DFT results

Within r²SCAN ΔSCF on HSE06 geometries, an O atom (bonded to 3 Al at 1.84 to 1.89 Å; 2.5 Å from the defect's centre; 3.4 Å into the amorphous Al2O3 from the interface) at an O vacancy (charge 0; 1.0 Å into the amorphous Al2O3 from the interface) in a stack of Al2O3 on As-terminated In0.5Ga0.5As(001) (remark: atoms' shifts narrowly missed their lab check; one small model of the interface; the alloy is an ordered stand-in; includes a wider rearrangement of the stack) is found to have a defect-induced shift in the O 1s binding energy of the same atom of -0.22 eV.
the reaction Ru(Me-amd)2(CO)2* → Ru(CH3NC(CH3)NCH2)(Me-amd)(CO)2* + H* on Ru(0001) precovered with 5.0 CH3 per nm² (1.59 nm² cell, Me-amd: N,N'-dimethylacetamidinate) was studied in harmonic transition-state theory on optB88-vdW//rev-vdW-DF2 (remark: the same calculation in rev-vdW-DF2 missed its lab check on clean surfaces' barriers; any barrier to entering the layer is left out; may be too fast, as any rise to the separated fragments isn't counted), where its log10 of the reactive sticking coefficient at 300 °C, neglecting site blocking by the layer equals 0.0.